Computed values

crystal  space group  case  functional  Tr(κL)/3 (r2SCAN, T = 300 K) [W m-1 K-1]  lowest principal lattice thermal conductivity at 300 K from the phonon Boltzmann equation with r2SCAN force constants [W m-1 K-1]  average phonon linewidth-to-frequency ratio at 300 K from the Boltzmann transport equation with r2SCAN [%]  relative coherence contribution to the lattice thermal conductivity at 300 K (BTE, r2SCAN) [%]
Mg₂O₃Zn  Immm, orthorhombic  temperature: 300  Boltzmann equation in r2SCAN  17.1  15.50  1.89  3.11